Calculated properties

Formula & Space group & System & Method & Remark & Result \\
\hline
Ga3AlAsP2Sb & Cm & - & DFT (PBE) & - & unit-cell edge length a 7.018 angstrom; b lattice parameter 4.061 angstrom; cell parameter along the c axis 13.52 angstrom; mass density 4.331 g cm⁻³; mean nearest-neighbour distance 2.439 angstrom; mean nearest-neighbour (NN) distance of arsenic for a coordination number of 4 2.489 angstrom \\
MoSTe & No. 156 & N$_{S}$ center (site 4 of 4), 25% N & r2SCAN+rVV10 & doubtful & total spin moment per cell 0.285 μB; max. atomic spin moment m$_s$ 0.088 μB \\